Computed values

C16 Zr2Ni (I4/mcm) was studied in PBEsol+DMFT, where its largest local d moment surviving at long times in the paramagnet equals 0.032 μB, its highest instantaneous on-site magnetic moment of the d electrons equals 1.038 μB and its effective mass enhancement equals 1.048.
Within GGA-PBEsol, Pb₂NiN₂ (I4/mmm) (at the lattice parameters of Ca₂NiN₂) (remark: doubtful: it relaxed to a cell whose proportions differ from the given one's by over 8%) is found to have an electronic DOS in a window of about ±0.4 eV centered on the Fermi energy of 0.749 states/eV per atom and a Γ-point frequency of the computational cell's topmost phonon branch of 534.9 1/cm.
ZnGe₄O₉ (C2) was studied in r2SCAN+rVV10, where its mean atomic volume equals 11.4 Å³/atom.
Ti₃Cu (Pm-3n) was studied in BEEF-vdW, where its shear modulus (VRH average) equals 50.71 GPa, its Young's modulus E in the Hill approximation equals 133.2 GPa, its elastic stiffness coefficient c11 equals 212.7 GPa, its elastic stiffness coefficient c12 equals 71.54 GPa, its elastic stiffness coefficient c44 equals 40.55 GPa and its ν_H equals 0.313.
La₃Tl₃S₃TeSe₂ (Cm) was studied in MACE-MPA-0 (machine-learned potential), where its E_form equals -1.45 eV per atom.
NaGaIn₂F₆ (R-3m) was studied in r²SCAN, where its mean high-frequency relative permittivity equals 3.292, its isotropically averaged refractive index n(λ → ∞) equals 1.815 and its birefringence (n_e − n_o) equals -0.001.
Y₃Co₂Ga (P4/mmm) was studied in r²SCAN (remark: without LO-TO splitting), where its maximum zone-center phonon frequency (no LO-TO splitting) equals 187 1/cm.
TiRh2Al3 (P4/mmm) (+1.5% biaxial strain in the (001) plane) was studied in HISS, where its mean atomic volume equals 14.1 Å³/atom.